Computed values

The band of the umbrella of CH3 bonded to C (one mode per cell) at the reacting site before the step O-H* + O-Si(nPr)Cl2* → (O)2Si(nPr)Cl* + HCl (earlier: Si(nPr)Cl3 binds at O-H and loses Cl as HCl) on amorphous SiO2 with a surface OH density of 4.1 nm⁻² (computational cell 1.5 nm² in area) was studied in rev-vdW-DF2 (remark: such values missed their lab check in r2SCAN+rVV10; one small patch, and a learned potential made the glass), where its harmonic frequency equals 1361 cm^-1.
Within HSE06 at r2SCAN's lattice, a complex of silicon incorporated on the hafnium sublattice and nitrogen incorporated on the oxygen sublattice (Si_{Hf}–N_{O}) in ferroelectric orthorhombic HfO2 (charge -1, at a 4-fold site of O, C1 symmetry, local vibrational mode: the 3rd highest of 3) (remark: its lab check passed, but had no case like this; the structure may be metastable in r2SCAN; may lie within the host's longitudinal optical band) is found to have a harmonic vibrational frequency of 808 cm^-1.
Within PBEsol, the band of the antisymmetric N-H stretch of NH2 bonded to Si (one mode per cell) at the reacting site after the step N-HfCl(NH2)2* + NH3 → N-Hf(NH2)3* + HCl (earlier: HfCl4 binds at N-H and loses Cl as HCl, then NH3 replaces the grafted group's Cl with NH2, releasing HCl (twice)) on β-Si3N4(0001) surface terminated with 6.0 NH2 and 6.0 NH per nm² (computational cell 1.5 nm² in area) (remark: such values missed their lab check in r2SCAN+rVV10; the product may have lower forms) is found to have a harmonic frequency of 3495 cm^-1.